| Crystal | Space group | System | Theory | Result |
|---|---|---|---|---|
| C4H8N2O2Se | P-1 | at 3 gigapascals | HISS | theoretical band gap 3.41 eV |
| Sn4TiS8Se2 | C2/m | - | vdW-DF2 | theoretical band gap 0.18 eV |
| Cu2AgAsSe4 | P-42m | - | PET-OMAD-S (machine-learned potential) | V/N 19.8 Å³/atom |
| TaN | P63mc | - | TPSS | N(E) within ~0.2 eV of E_F 0.186 states/eV per atom; E − E(WC-type) 479.2 meV/atom |